Computed values

Calculations on an ordered monolayer of the phosphonic acid C11H26NO3P (R-PO(OH)2 → RPO3H* + H*, R = 11-aminoundecyl, H* on a surface anion) on bare (111)-oriented Cu<sub>2</sub>O surface (surface density 4.84 molecules per nm², 3 in each cell) with r²SCAN+rVV10 on rev-vdW-DF2 geometries (remark: not checked against measurements; a non-stoichiometric surface may be more stable; not every molecule is bonded to the surface; protons moved, so the layer isn't quite the equation's product; includes a rearrangement of the surface) yield a reaction energy per molecule (from the uncoated surface and the gas, negative if favourable) of -3.08 eV.

Calculations on an ordered monolayer of the phosphonic acid C10H6F17O3P (R-PO(OH)2 → RPO3* + H2, R = 1H,1H,2H,2H-perfluorodecyl) on bare TiN(100) (2.8 molecules per nm², 1 per cell) with BEEF-vdW on rev-vdW-DF2 geometries (remark: not checked against measurements) yield a reaction energy per molecule (from the uncoated surface and the gas, negative if favourable) of -3.73 eV and a work function of the uncoated surface of 3.15 eV.

Calculations on an ordered monolayer of the alcohol C12H26O (R-OH → RO* + H*, R = dodecyl, H* on a surface anion) on bare monoclinic HfO2(-111) (4.58 molecules per nm², 2 per cell) with r²SCAN+rVV10 on rev-vdW-DF2 geometries (remark: not checked against measurements; protons moved, so the layer isn't quite the equation's product) yield a reaction energy per molecule (from the uncoated surface and the gas, negative if favourable) of -2.49 eV.

With BEEF-vdW on rev-vdW-DF2 geometries, we obtain for an ordered monolayer of the amine C8H19N (R-NH2 → RNH2*, R = octyl) on bare Co(0001) surface (surface density 4.76 molecules per nm², 1 in each cell) (remark: not checked against measurements) a reaction energy per molecule (from the uncoated surface and the gas, negative if favourable) of -0.86 eV and a work function of the uncoated surface of 5.14 eV.

Calculations on an ordered monolayer of the thiol C12H26S (R-SH → RS* + ½ H2, R = dodecyl) on bare Ru(0001) surface (surface density 3.97 molecules per nm², 1 in each cell) with r²SCAN+rVV10 on rev-vdW-DF2 geometries (remark: not checked against measurements) yield a reaction energy per molecule (from the uncoated surface and the gas, negative if favourable) of -3.30 eV and a work function of the uncoated surface of 5.17 eV.

Calculations on an ordered monolayer of the alcohol C18H38O (R-OH → RO* + ½ H2, R = octadecyl) on bare W(110) surface (surface density 4.04 molecules per nm², 2 in each cell) with r²SCAN+rVV10 on rev-vdW-DF2 geometries (remark: not checked against measurements) yield a reaction energy per molecule (from the uncoated surface and the gas, negative if favourable) of -3.13 eV and a work function of the uncoated surface of 5.02 eV.

With optB88-vdW on rev-vdW-DF2 geometries, we obtain for an ordered monolayer of the alkene C14H25F3 (Si-H* + R-CH=CH2 → Si-CH2CH2R*, R = 12,12,12-trifluorododecyl) on H-passivated Si(111) surface with one H per top-layer Si (surface density 3.91 molecules per nm², 2 in each cell) (remark: not checked against measurements) a reaction energy per molecule (from the uncoated surface and the gas, negative if favourable) of -2.81 eV.

With rev-vdW-DF2, we obtain for an ordered monolayer of the phosphonic acid C6H2F5O3P (R-PO(OH)2 → RPO3H* + ½ H2, R = pentafluorophenyl) on bare Cu(111) surface (surface density 3.04 molecules per nm², 1 in each cell) (remark: not checked against measurements) a reaction energy per molecule (from the uncoated surface and the gas, negative if favourable) of -1.60 eV, a reaction energy per area (from the uncoated surface and the gas, negative if favourable) of -4.9 eV/nm² and a work function of the uncoated surface of 5.06 eV.

With r²SCAN+rVV10 on rev-vdW-DF2 geometries, we obtain for an ordered monolayer of the alkyne C20H38 (R-C≡CH → RCC* + ½ H2, R = octadecyl) on bare Au(111) (5.49 molecules per nm², 2 per cell) (remark: not checked against measurements; without the herringbone reconstruction) a reaction energy per molecule (from the uncoated surface and the gas, negative if favourable) of -1.35 eV and a work function of the uncoated surface of 5.28 eV.

With optB88-vdW on rev-vdW-DF2 geometries, we obtain for an ordered monolayer of the phosphonic acid C18H39O3P (R-PO(OH)2 → RPO3H* + H*, R = octadecyl, H* on a surface anion) on bare α-Al2O3(0001) (3.41 molecules per nm², 2 per cell) (remark: not checked against measurements; protons moved, so the layer isn't quite the equation's product; includes a rearrangement of the surface) a reaction energy per molecule (from the uncoated surface and the gas, negative if favourable) of -5.73 eV.

Calculations on an ordered monolayer of the thiol C11H22S (R-SH → RS* + H*, R = undec-10-enyl, H* on a surface anion) on bare monoclinic WO<sub>3</sub>(001) substrate (surface density 1.84 molecules per nm², 1 in each cell) with r²SCAN+rVV10 on rev-vdW-DF2 geometries (remark: not checked against measurements; protons moved, so the layer isn't quite the equation's product) yield a reaction energy per molecule (from the uncoated surface and the gas, negative if favourable) of -1.76 eV.

Calculations on an ordered monolayer of the thiol C2H6S (R-SH → RS* + ½ H2, R = ethyl) on bare Mo(110) surface (surface density 4.09 molecules per nm², 2 in each cell) with r²SCAN+rVV10 on rev-vdW-DF2 geometries (remark: not checked against measurements) yield a reaction energy per molecule (from the uncoated surface and the gas, negative if favourable) of -2.75 eV and a work function of the uncoated surface of 4.77 eV.